Relaxed structures from a DFT study of these cases:
- Mo(CO)6 adsorbed on bare TiN(100)
- the reaction Mo(CO)6 → Mo(CO)5* + CO* on bare TiN(100)
- the reaction Mo(CO)6 → MoC6O6* (in which its C bonds to the surface's N) on bare TiN(100)

They can include metastable forms and reference structures, such as a clean host or a free molecule. Learned potentials proposed many of the starting structures, and made any amorphous part.

A slab (C6MoN52O6Ti52), relaxed in r2SCAN+rVV10 with the first 52 atoms held:
117
Lattice="10.77 0 0 0 10.77 0 0 0 27.5" pbc="T T F"
N 0 0 6
Ti 2.071 0.414 6
N 4.142 0.828 6
Ti 6.214 1.243 6
N 8.285 1.657 6
Ti 10.356 2.071 6
N 1.657 2.485 6
Ti 3.728 2.9 6
N 5.799 3.314 6
Ti 7.87 3.728 6
N 9.942 4.142 6
Ti 1.243 4.557 6
N 3.314 4.971 6
Ti 5.385 5.385 6
N 7.456 5.799 6
Ti 9.527 6.214 6
N 0.828 6.628 6
Ti 2.9 7.042 6
N 4.971 7.456 6
Ti 7.042 7.87 6
N 9.113 8.285 6
Ti 0.414 8.699 6
N 2.485 9.113 6
Ti 4.557 9.527 6
N 6.628 9.942 6
Ti 8.699 10.356 6
Ti 0 0 8.112
N 2.071 0.414 8.112
Ti 4.142 0.828 8.112
N 6.214 1.243 8.112
Ti 8.285 1.657 8.112
N 10.356 2.071 8.112
Ti 1.657 2.485 8.112
N 3.728 2.9 8.112
Ti 5.799 3.314 8.112
N 7.87 3.728 8.112
Ti 9.942 4.142 8.112
N 1.243 4.557 8.112
Ti 3.314 4.971 8.112
N 5.385 5.385 8.112
Ti 7.456 5.799 8.112
N 9.527 6.214 8.112
Ti 0.828 6.628 8.112
N 2.9 7.042 8.112
Ti 4.971 7.456 8.112
N 7.042 7.87 8.112
Ti 9.113 8.285 8.112
N 0.414 8.699 8.112
Ti 2.485 9.113 8.112
N 4.557 9.527 8.112
Ti 6.628 9.942 8.112
N 8.699 10.356 8.112
Ti 2.056 0.417 10.227
N 4.144 0.831 10.233
Ti 6.226 1.251 10.218
N 8.286 1.659 10.243
Ti 10.357 2.059 10.241
N 1.657 2.486 10.244
Ti 3.724 2.899 10.222
N 5.799 3.314 10.236
Ti 7.871 3.719 10.222
N 9.941 4.139 10.242
Ti 1.245 4.547 10.218
N 3.315 4.969 10.24
Ti 5.385 5.382 10.218
N 7.461 5.797 10.239
Ti 9.549 6.223 10.231
Ti 2.874 7.037 10.232
N 4.967 7.454 10.237
Ti 7.046 7.871 10.224
N 9.108 8.287 10.242
N 2.489 9.114 10.241
Ti 4.55 9.527 10.221
N 6.626 9.944 10.232
Ti 8.712 10.365 10.227
N 0 10.769 10.245
N 0.828 6.622 10.286
Ti 0.413 8.703 10.27
Ti 4.155 0.85 12.223
Ti 5.801 3.314 12.234
Ti 9.92 4.111 12.238
Ti 3.345 4.968 12.237
Ti 7.452 5.784 12.232
Ti 4.989 7.445 12.232
Ti 8.996 8.288 12.249
Ti 2.593 9.146 12.249
Ti 6.6 9.952 12.224
Ti 10.754 0.118 12.28
N 2.091 0.407 12.322
Ti 8.256 1.655 12.292
Ti 1.68 2.502 12.291
N 8.682 10.344 12.322
N 6.206 1.244 12.374
N 10.347 2.094 12.374
N 3.745 2.899 12.375
N 7.863 3.734 12.382
N 1.25 4.548 12.411
N 5.386 5.38 12.385
N 9.513 6.212 12.354
Ti 0.85 6.473 12.378
N 2.913 7.044 12.355
N 7.037 7.866 12.395
N 0.403 8.749 12.407
N 4.559 9.53 12.392
C 0.435 8.601 13.786
O 0.677 7.378 14.191
O 8.459 1.308 14.647
O 1.634 2.096 14.646
C 9.316 0.544 14.881
C 1.136 1.061 14.88
Mo 0.112 10.212 15.44
C 9.613 8.667 16.051
C 1.876 9.271 16.055
O 8.865 7.863 16.354
O 2.875 8.816 16.36
C 10.702 0.335 17.232
O 10.602 0.831 18.261

A slab (C6MoN52O6Ti52), relaxed in r2SCAN+rVV10 with the first 52 atoms held:
117
Lattice="10.77 0 0 0 10.77 0 0 0 27.5" pbc="T T F"
N 0 0 6
Ti 2.071 0.414 6
N 4.142 0.828 6
Ti 6.214 1.243 6
N 8.285 1.657 6
Ti 10.356 2.071 6
N 1.657 2.485 6
Ti 3.728 2.9 6
N 5.799 3.314 6
Ti 7.87 3.728 6
N 9.942 4.142 6
Ti 1.243 4.557 6
N 3.314 4.971 6
Ti 5.385 5.385 6
N 7.456 5.799 6
Ti 9.527 6.214 6
N 0.828 6.628 6
Ti 2.9 7.042 6
N 4.971 7.456 6
Ti 7.042 7.87 6
N 9.113 8.285 6
Ti 0.414 8.699 6
N 2.485 9.113 6
Ti 4.557 9.527 6
N 6.628 9.942 6
Ti 8.699 10.356 6
Ti 0 0 8.112
N 2.071 0.414 8.112
Ti 4.142 0.828 8.112
N 6.214 1.243 8.112
Ti 8.285 1.657 8.112
N 10.356 2.071 8.112
Ti 1.657 2.485 8.112
N 3.728 2.9 8.112
Ti 5.799 3.314 8.112
N 7.87 3.728 8.112
Ti 9.942 4.142 8.112
N 1.243 4.557 8.112
Ti 3.314 4.971 8.112
N 5.385 5.385 8.112
Ti 7.456 5.799 8.112
N 9.527 6.214 8.112
Ti 0.828 6.628 8.112
N 2.9 7.042 8.112
Ti 4.971 7.456 8.112
N 7.042 7.87 8.112
Ti 9.113 8.285 8.112
N 0.414 8.699 8.112
Ti 2.485 9.113 8.112
N 4.557 9.527 8.112
Ti 6.628 9.942 8.112
N 8.699 10.356 8.112
Ti 2.058 0.413 10.221
N 4.144 0.833 10.238
Ti 6.243 1.255 10.242
Ti 10.329 2.066 10.25
N 1.653 2.484 10.244
Ti 3.739 2.903 10.228
Ti 7.875 3.7 10.249
N 9.939 4.137 10.241
Ti 1.232 4.551 10.226
N 3.313 4.971 10.239
Ti 5.392 5.381 10.222
N 7.459 5.797 10.243
Ti 9.529 6.193 10.221
N 0.828 6.628 10.236
Ti 2.901 7.044 10.221
N 4.973 7.458 10.239
Ti 7.042 7.893 10.227
N 9.114 8.285 10.239
Ti 0.411 8.705 10.227
N 2.489 9.116 10.237
Ti 4.572 9.536 10.226
Ti 8.699 10.39 10.24
N -0.001 0.002 10.255
N 8.284 1.656 10.284
N 5.803 3.317 10.255
N 6.632 9.95 10.25
Ti 4.139 0.833 12.229
Ti 1.665 2.49 12.233
Ti 3.308 4.977 12.232
Ti 7.458 5.814 12.231
Ti 0.83 6.631 12.229
Ti 4.97 7.451 12.234
Ti 9.117 8.284 12.227
Ti 2.496 9.11 12.232
N 6.146 1.271 12.292
Ti 5.78 3.346 12.296
Ti 9.949 4.151 12.291
Ti 6.6 9.9 12.341
N 8.75 10.303 12.291
Ti 0.033 10.763 12.296
N 2.08 0.415 12.373
N 10.378 2.07 12.361
N 3.717 2.906 12.377
N 7.861 3.749 12.359
N 1.255 4.562 12.362
N 5.381 5.399 12.376
N 9.53 6.222 12.356
N 2.899 7.043 12.381
N 7.044 7.864 12.383
N 0.425 8.688 12.375
N 4.549 9.526 12.382
Ti 8.256 1.613 12.504
C 7.584 0.604 14.242
O 6.904 10.351 14.375
O 9.99 4.22 14.546
O 10.756 0.082 14.746
O 5.88 3.335 14.745
C 9.387 3.313 14.988
C 9.968 0.692 15.353
C 6.746 2.842 15.351
Mo 8.418 1.86 15.895
C 7.445 0.406 17.048
C 8.99 2.715 17.654
O 6.911 10.384 17.666
O 9.306 3.189 18.646

A slab (C6MoN52O6Ti52), relaxed in r2SCAN+rVV10 with the first 52 atoms held:
117
Lattice="10.77 0 0 0 10.77 0 0 0 27.5" pbc="T T F"
N 0 0 6
Ti 2.071 0.414 6
N 4.142 0.828 6
Ti 6.214 1.243 6
N 8.285 1.657 6
Ti 10.356 2.071 6
N 1.657 2.485 6
Ti 3.728 2.9 6
N 5.799 3.314 6
Ti 7.87 3.728 6
N 9.942 4.142 6
Ti 1.243 4.557 6
N 3.314 4.971 6
Ti 5.385 5.385 6
N 7.456 5.799 6
Ti 9.527 6.214 6
N 0.828 6.628 6
Ti 2.9 7.042 6
N 4.971 7.456 6
Ti 7.042 7.87 6
N 9.113 8.285 6
Ti 0.414 8.699 6
N 2.485 9.113 6
Ti 4.557 9.527 6
N 6.628 9.942 6
Ti 8.699 10.356 6
Ti 0 0 8.112
N 2.071 0.414 8.112
Ti 4.142 0.828 8.112
N 6.214 1.243 8.112
Ti 8.285 1.657 8.112
N 10.356 2.071 8.112
Ti 1.657 2.485 8.112
N 3.728 2.9 8.112
Ti 5.799 3.314 8.112
N 7.87 3.728 8.112
Ti 9.942 4.142 8.112
N 1.243 4.557 8.112
Ti 3.314 4.971 8.112
N 5.385 5.385 8.112
Ti 7.456 5.799 8.112
N 9.527 6.214 8.112
Ti 0.828 6.628 8.112
N 2.9 7.042 8.112
Ti 4.971 7.456 8.112
N 7.042 7.87 8.112
Ti 9.113 8.285 8.112
N 0.414 8.699 8.112
Ti 2.485 9.113 8.112
N 4.557 9.527 8.112
Ti 6.628 9.942 8.112
N 8.699 10.356 8.112
Ti 2.085 0.415 10.221
Ti 6.213 1.209 10.241
Ti 10.34 2.062 10.227
N 1.653 2.483 10.238
Ti 3.731 2.894 10.227
N 5.799 3.314 10.239
Ti 7.871 3.706 10.227
N 9.94 4.141 10.239
Ti 1.242 4.555 10.221
N 3.314 4.971 10.237
Ti 5.383 5.406 10.221
N 7.454 5.801 10.243
Ti 9.52 6.217 10.222
N 0.829 6.627 10.238
Ti 2.911 7.048 10.226
N 4.973 7.462 10.241
Ti 7.038 7.898 10.249
Ti 0.403 8.696 10.228
N 2.49 9.115 10.244
Ti 4.583 9.533 10.25
Ti 8.669 10.343 10.243
N 10.769 10.766 10.239
N 4.143 0.826 10.255
N 8.28 1.649 10.25
N 9.11 8.282 10.255
N 6.629 9.943 10.284
Ti 1.647 2.488 12.232
Ti 5.795 3.315 12.227
Ti 9.943 4.148 12.234
Ti 3.312 4.968 12.229
Ti 7.454 5.785 12.231
Ti 0.834 6.622 12.232
Ti 2.478 9.109 12.233
Ti 0.004 10.765 12.229
Ti 4.109 0.836 12.296
N 6.162 1.295 12.29
Ti 8.313 1.699 12.34
Ti 4.963 7.447 12.291
Ti 9.132 8.253 12.296
N 8.766 10.328 12.291
N 2.062 0.413 12.373
N 10.363 2.073 12.382
N 3.718 2.911 12.376
N 7.868 3.734 12.383
N 1.243 4.555 12.381
N 5.382 5.376 12.356
N 9.531 6.2 12.376
N 2.887 7.037 12.362
N 7.051 7.85 12.359
N 0.426 8.692 12.378
N 4.535 9.529 12.361
Ti 6.655 9.983 12.5
C 7.325 0.22 14.242
O 8.006 1.243 14.374
O 4.921 7.377 14.547
O 4.157 0.745 14.745
O 9.03 8.265 14.743
C 5.524 8.282 14.992
C 4.944 0.134 15.354
C 8.164 8.757 15.352
Mo 6.492 9.737 15.898
C 7.465 0.422 17.049
O 7.995 1.216 17.668
C 5.923 8.882 17.658
O 5.607 8.409 18.651

A slab (C6MoN52O6Ti52), relaxed in r2SCAN+rVV10 with the first 52 atoms held:
117
Lattice="10.77 0 0 0 10.77 0 0 0 27.5" pbc="T T F"
N 0 0 6
Ti 2.071 0.414 6
N 4.142 0.828 6
Ti 6.214 1.243 6
N 8.285 1.657 6
Ti 10.356 2.071 6
N 1.657 2.485 6
Ti 3.728 2.9 6
N 5.799 3.314 6
Ti 7.87 3.728 6
N 9.942 4.142 6
Ti 1.243 4.557 6
N 3.314 4.971 6
Ti 5.385 5.385 6
N 7.456 5.799 6
Ti 9.527 6.214 6
N 0.828 6.628 6
Ti 2.9 7.042 6
N 4.971 7.456 6
Ti 7.042 7.87 6
N 9.113 8.285 6
Ti 0.414 8.699 6
N 2.485 9.113 6
Ti 4.557 9.527 6
N 6.628 9.942 6
Ti 8.699 10.356 6
Ti 0 0 8.112
N 2.071 0.414 8.112
Ti 4.142 0.828 8.112
N 6.214 1.243 8.112
Ti 8.285 1.657 8.112
N 10.356 2.071 8.112
Ti 1.657 2.485 8.112
N 3.728 2.9 8.112
Ti 5.799 3.314 8.112
N 7.87 3.728 8.112
Ti 9.942 4.142 8.112
N 1.243 4.557 8.112
Ti 3.314 4.971 8.112
N 5.385 5.385 8.112
Ti 7.456 5.799 8.112
N 9.527 6.214 8.112
Ti 0.828 6.628 8.112
N 2.9 7.042 8.112
Ti 4.971 7.456 8.112
N 7.042 7.87 8.112
Ti 9.113 8.285 8.112
N 0.414 8.699 8.112
Ti 2.485 9.113 8.112
N 4.557 9.527 8.112
Ti 6.628 9.942 8.112
N 8.699 10.356 8.112
Ti 2.065 0.393 10.229
N 4.137 0.83 10.234
Ti 6.213 1.245 10.214
N 8.287 1.654 10.237
Ti 10.358 2.069 10.237
N 1.654 2.49 10.242
Ti 3.721 2.91 10.217
N 5.8 3.316 10.232
Ti 7.879 3.735 10.217
N 3.31 4.974 10.236
Ti 5.368 5.38 10.213
N 7.458 5.801 10.236
Ti 9.552 6.233 10.24
Ti 2.874 7.041 10.245
N 4.972 7.456 10.236
Ti 7.067 7.875 10.216
Ti 0.413 8.679 10.167
Ti 4.532 9.522 10.226
N 6.62 9.942 10.236
Ti 8.715 10.339 10.219
N 9.945 4.145 10.251
Ti 1.238 4.589 10.252
N 0.829 6.638 10.265
N 9.121 8.287 10.264
N 2.472 9.105 10.257
N 0.003 10.757 10.255
Ti 4.14 0.847 12.224
Ti 8.269 1.657 12.228
Ti 1.664 2.499 12.232
Ti 5.806 3.313 12.225
Ti 7.454 5.78 12.223
Ti 4.99 7.449 12.221
Ti 6.604 9.964 12.228
Ti 10.762 0.079 12.261
Ti 9.916 4.113 12.29
Ti 3.356 4.954 12.283
N 9.51 6.2 12.309
Ti 2.566 9.138 12.307
N 8.684 10.376 12.345
N 2.075 0.43 12.369
N 6.21 1.248 12.38
N 10.353 2.063 12.397
N 3.738 2.892 12.363
N 7.858 3.724 12.371
N 1.249 4.537 12.363
N 5.399 5.381 12.36
Ti 0.868 6.54 12.363
N 2.927 7.048 12.351
N 7.022 7.872 12.386
Ti 8.968 8.282 12.381
N 4.57 9.537 12.368
N 0.494 8.767 12.863
C 0.011 8.098 13.959
O 9.515 8.315 14.274
O 3.298 5 14.574
O 9.933 4.387 14.69
O 2.765 9.235 14.749
C 2.402 5.699 14.878
C 10.527 5.288 15.132
C 2.161 8.397 15.283
Mo 0.972 6.814 15.629
C 10.328 7.839 16.826
C 1.652 6.079 17.39
O 9.603 8.334 17.548
O 2.072 5.668 18.374

A slab (C6MoN52O6Ti52), relaxed in r2SCAN+rVV10 with the first 52 atoms held:
117
Lattice="10.77 0 0 0 10.77 0 0 0 27.5" pbc="T T F"
N 0 0 6
Ti 2.071 0.414 6
N 4.142 0.828 6
Ti 6.214 1.243 6
N 8.285 1.657 6
Ti 10.356 2.071 6
N 1.657 2.485 6
Ti 3.728 2.9 6
N 5.799 3.314 6
Ti 7.87 3.728 6
N 9.942 4.142 6
Ti 1.243 4.557 6
N 3.314 4.971 6
Ti 5.385 5.385 6
N 7.456 5.799 6
Ti 9.527 6.214 6
N 0.828 6.628 6
Ti 2.9 7.042 6
N 4.971 7.456 6
Ti 7.042 7.87 6
N 9.113 8.285 6
Ti 0.414 8.699 6
N 2.485 9.113 6
Ti 4.557 9.527 6
N 6.628 9.942 6
Ti 8.699 10.356 6
Ti 0 0 8.112
N 2.071 0.414 8.112
Ti 4.142 0.828 8.112
N 6.214 1.243 8.112
Ti 8.285 1.657 8.112
N 10.356 2.071 8.112
Ti 1.657 2.485 8.112
N 3.728 2.9 8.112
Ti 5.799 3.314 8.112
N 7.87 3.728 8.112
Ti 9.942 4.142 8.112
N 1.243 4.557 8.112
Ti 3.314 4.971 8.112
N 5.385 5.385 8.112
Ti 7.456 5.799 8.112
N 9.527 6.214 8.112
Ti 0.828 6.628 8.112
N 2.9 7.042 8.112
Ti 4.971 7.456 8.112
N 7.042 7.87 8.112
Ti 9.113 8.285 8.112
N 0.414 8.699 8.112
Ti 2.485 9.113 8.112
N 4.557 9.527 8.112
Ti 6.628 9.942 8.112
N 8.699 10.356 8.112
Ti 2.073 0.397 10.224
N 4.142 0.83 10.237
Ti 6.214 1.248 10.218
N 8.285 1.66 10.239
Ti 10.352 2.088 10.224
N 1.654 2.489 10.241
Ti 3.721 2.914 10.223
N 5.801 3.318 10.244
Ti 7.877 3.763 10.247
Ti 1.232 4.584 10.238
N 3.312 4.974 10.247
Ti 5.394 5.388 10.246
N 7.46 5.802 10.22
Ti 2.881 7.036 10.238
N 4.971 7.454 10.247
Ti 7.064 7.844 10.247
Ti 0.418 8.67 10.241
N 2.483 9.107 10.247
Ti 4.546 9.52 10.223
N 6.629 9.936 10.239
Ti 8.706 10.338 10.22
N 0.001 10.767 10.241
N 9.941 4.149 10.255
Ti 9.526 6.213 10.268
N 0.825 6.627 10.276
N 9.117 8.279 10.255
Ti 0.002 0.003 12.228
Ti 4.143 0.829 12.229
Ti 8.283 1.654 12.231
Ti 1.658 2.484 12.229
Ti 5.796 3.303 12.237
Ti 4.964 7.464 12.236
Ti 6.627 9.943 12.23
Ti 9.937 4.119 12.328
N 1.247 4.541 12.336
Ti 3.333 4.961 12.317
Ti 7.444 5.798 12.334
N 9.534 6.215 12.344
N 2.914 7.047 12.335
Ti 9.103 8.304 12.327
N 0.414 8.715 12.337
Ti 2.496 9.13 12.317
N 2.071 0.426 12.361
N 6.212 1.241 12.378
N 10.358 2.057 12.361
N 3.731 2.886 12.363
N 7.865 3.697 12.362
N 5.369 5.379 12.353
Ti 0.827 6.626 12.407
N 7.026 7.897 12.362
N 4.566 9.535 12.362
N 8.695 10.369 12.36
O 9.999 4.148 14.541
O 3.31 4.988 14.535
C 7.335 5.777 14.509
O 9.17 8.302 14.541
O 2.483 9.095 14.532
C 10.574 5.038 15.073
C 2.43 5.575 15.071
C 10.042 7.7 15.072
C 1.899 8.215 15.069
O 7.222 5.755 15.636
Mo 0.846 6.63 15.61
C 0.833 6.63 17.654
O 0.826 6.631 18.798

A slab (C6MoN52O6Ti52), relaxed in r2SCAN+rVV10 with the first 52 atoms held:
117
Lattice="10.77 0 0 0 10.77 0 0 0 27.5" pbc="T T F"
N 0 0 6
Ti 2.071 0.414 6
N 4.142 0.828 6
Ti 6.214 1.243 6
N 8.285 1.657 6
Ti 10.356 2.071 6
N 1.657 2.485 6
Ti 3.728 2.9 6
N 5.799 3.314 6
Ti 7.87 3.728 6
N 9.942 4.142 6
Ti 1.243 4.557 6
N 3.314 4.971 6
Ti 5.385 5.385 6
N 7.456 5.799 6
Ti 9.527 6.214 6
N 0.828 6.628 6
Ti 2.9 7.042 6
N 4.971 7.456 6
Ti 7.042 7.87 6
N 9.113 8.285 6
Ti 0.414 8.699 6
N 2.485 9.113 6
Ti 4.557 9.527 6
N 6.628 9.942 6
Ti 8.699 10.356 6
Ti 0 0 8.112
N 2.071 0.414 8.112
Ti 4.142 0.828 8.112
N 6.214 1.243 8.112
Ti 8.285 1.657 8.112
N 10.356 2.071 8.112
Ti 1.657 2.485 8.112
N 3.728 2.9 8.112
Ti 5.799 3.314 8.112
N 7.87 3.728 8.112
Ti 9.942 4.142 8.112
N 1.243 4.557 8.112
Ti 3.314 4.971 8.112
N 5.385 5.385 8.112
Ti 7.456 5.799 8.112
N 9.527 6.214 8.112
Ti 0.828 6.628 8.112
N 2.9 7.042 8.112
Ti 4.971 7.456 8.112
N 7.042 7.87 8.112
Ti 9.113 8.285 8.112
N 0.414 8.699 8.112
Ti 2.485 9.113 8.112
N 4.557 9.527 8.112
Ti 6.628 9.942 8.112
N 8.699 10.356 8.112
N 10.768 0 10.237
Ti 2.079 0.404 10.223
N 4.145 0.829 10.247
Ti 6.21 1.251 10.246
N 8.281 1.659 10.244
Ti 10.351 2.072 10.218
N 1.662 2.486 10.239
Ti 3.754 2.922 10.247
N 5.797 3.318 10.22
Ti 7.836 3.735 10.247
N 9.939 4.143 10.239
Ti 1.26 4.564 10.22
Ti 9.51 6.21 10.224
N 0.832 6.629 10.241
Ti 2.928 7.046 10.241
Ti 7.015 7.859 10.238
N 9.109 8.282 10.241
Ti 0.431 8.701 10.224
N 2.492 9.11 10.247
Ti 4.562 9.509 10.238
N 6.624 9.939 10.247
Ti 8.684 10.349 10.223
N 3.32 4.975 10.255
Ti 5.386 5.384 10.268
N 7.45 5.798 10.255
N 4.972 7.453 10.276
Ti 0 0 12.23
Ti 4.135 0.822 12.236
Ti 8.296 1.654 12.237
Ti 1.656 2.484 12.23
Ti 9.945 4.141 12.231
Ti 0.825 6.63 12.228
Ti 9.114 8.286 12.229
Ti 5.8 3.301 12.334
Ti 3.293 4.961 12.328
N 5.384 5.392 12.344
Ti 7.48 5.795 12.328
N 2.883 7.041 12.337
N 7.058 7.874 12.336
Ti 2.469 9.123 12.317
N 4.552 9.542 12.335
Ti 6.638 9.961 12.317
N 2.064 0.424 12.362
N 6.219 1.227 12.353
N 10.358 2.069 12.378
N 3.701 2.884 12.362
N 7.902 3.722 12.362
N 1.23 4.553 12.36
N 9.541 6.215 12.361
Ti 4.974 7.454 12.407
N 0.402 8.699 12.361
N 8.713 10.359 12.363
C 5.821 3.192 14.508
O 3.296 5.026 14.542
O 7.452 5.855 14.541
O 2.503 9.11 14.533
O 6.61 9.937 14.536
C 3.899 5.899 15.073
C 6.561 6.431 15.072
C 3.384 8.526 15.069
C 6.024 9.057 15.071
O 5.842 3.077 15.636
Mo 4.969 7.472 15.61
C 4.973 7.465 17.653
O 4.976 7.46 18.798
